Computed values

| crystal | space group | lab value | functional | result |
|---|---|---|---|---|
| digallium trisulfide (Ga$_2$S$_3$) | C2, No. 5 | Ga2S3 (β): density 3.63 g/cm³ (300 K) | DFT-PBEsol | density ρ 3.76 g cm⁻³ |
| CrSeI | F$\bar{4}$3m, No. 216 | - | r2SCAN+rVV10 | density ρ 5.31 g cm⁻³; E$_{coh}$ per atom 3.36 eV/atom |
| ZrNbGa | I4/mmm, No. 139 | - | DFT-PBEsol | density ρ 7.64 g cm⁻³; electronic DOS g(E$_F$) 0.88 per eV per atom |
| Zr$_3$ReIn$_2$ | P4/mmm, No. 123 | - | DFT-r2SCAN | density ρ 9.15 g cm⁻³; energy above the lowest-energy combination of other phases 35 meV/atom; electronic DOS g(E$_F$) 0.45 per eV per atom |
| Cs4MoO5 | I4 | - | DFT-r2SCAN | density ρ 5.04 g cm⁻³; energy above the lowest-energy combination of other phases 21 meV/atom; E$_{coh}$ per atom 4.22 eV/atom |
| LuCuTe$_2$ | Pnma, No. 62 | - | r2SCAN+rVV10 | density ρ 7.68 g cm⁻³; energy above the lowest-energy combination of other phases 40 meV/atom; E$_{coh}$ per atom 4.38 eV/atom |
| Lu$_4$NH$_4$ | R$\bar{3}$m, No. 166 | - | r2SCAN+rVV10 | density ρ 10.16 g cm⁻³; E$_{coh}$ per atom 4.56 eV/atom; electronic DOS g(E$_F$) 0.294 per eV per atom |
| BaSiS$_3$ | P6$_3$/mmc, No. 194 | - | DFT-r2SCAN | density ρ 3.87 g cm⁻³; energy above the lowest-energy combination of other phases 217 meV/atom; E$_{coh}$ per atom 4.47 eV/atom |
| LuB$_2$C$_2$ | P4/mbm, No. 127 | - | DFT-r2SCAN | density ρ 7.57 g cm⁻³; E$_{coh}$ per atom 6.87 eV/atom; electronic DOS g(E$_F$) 0.15 per eV per atom |
| Li2GeI4 | Fmm2 | - | DFT-r2SCAN | density ρ 4.38 g cm⁻³; energy above the lowest-energy combination of other phases 36 meV/atom; E$_{coh}$ per atom 2.61 eV/atom |
| Na6Mg2Bi3Sb4 | P4/nmm | - | DFT-r2SCAN | density ρ 5.16 g cm⁻³; energy above the lowest-energy combination of other phases 56 meV/atom; E$_{coh}$ per atom 2.23 eV/atom; electronic DOS g(E$_F$) 0.34 per eV per atom |
| CsRbH2 | P4/mmm | - | DFT-r2SCAN | density ρ 3.61 g cm⁻³; energy above the lowest-energy combination of other phases 32 meV/atom; E$_{coh}$ per atom 1.75 eV/atom |
| Hf$_3$C | P6$_3$/mmc, No. 194 | - | DFT-r2SCAN | density ρ 12.74 g cm⁻³; E$_{coh}$ per atom 7.21 eV/atom; electronic DOS g(E$_F$) 0.537 per eV per atom |
| eta-carbide Nb$_3$Cr$_3$C | - | - | DFT-r2SCAN | density ρ 7.81 g cm⁻³; energy above the lowest-energy combination of other phases 139 meV/atom; E$_{coh}$ per atom 5.45 eV/atom; electronic DOS g(E$_F$) 0.19 per eV per atom |
| NaLiBi$_2$ | Fm$\bar{3}$m, No. 225 | - | r2SCAN+rVV10 | density ρ 7.39 g cm⁻³; energy above the lowest-energy combination of other phases 75 meV/atom; E$_{coh}$ per atom 2.29 eV/atom; electronic DOS g(E$_F$) 0.35 per eV per atom |
| SrV$_2$H$_6$ | P6/mmm, No. 191 | - | DFT-r2SCAN | density ρ 3.69 g cm⁻³; energy above the lowest-energy combination of other phases 67 meV/atom; E$_{coh}$ per atom 3.16 eV/atom; electronic DOS g(E$_F$) 0.08 per eV per atom |